Crystal  Method  Breaking Al-Br bond distance at the TS [angstrom]  Imaginary frequency of the transition state (magnitude, rigid slab) [cm⁻¹]  Q_ads^TS (Bader, net) [e]  ZPE correction to Ea,fwd [eV]
reaction AlBr* → Al* + Br* on Al-terminated γ-TiAl(110)  rev-vdW-DF2  3.62  34  -1.04  -0.02
elementary step *Al(N(CH3)2)3Br → *Al(N(CH3)2)3 + *Br over the Al-terminated Al3Ti (110) facet  rev-vdW-DF2  3.15  59  -1.23  -0.05
the reaction Al(CH3CH(CH2)CH3)Br2* → Al(CH3CH(CH2)CH3)Br* + Br* on Al/Sc-terminated Al3Sc(111)  rev-vdW-DF2  3.25  29  -0.99  0.00
decomposition of surface-bound AlHBr to surface-bound AlH and bromine adatom on W(110)  rev-vdW-DF2  2.73  59  -0.11  -0.02